DFT results

rev-vdW-DF2 run on RhCl3* dissociation to RhCl2* + Cl* on CH3/Rh(111) with 7.0 CH3 species/nm², in-plane cell area 1.01 nm² (remark: this method missed its lab check on clean surfaces' barriers; the saddle has no imaginary mode on a rigid slab) finished: activation barrier from the adsorbed reactant = 0.62 eV, energy of the transition state relative to the gas-phase reactant = -3.00 eV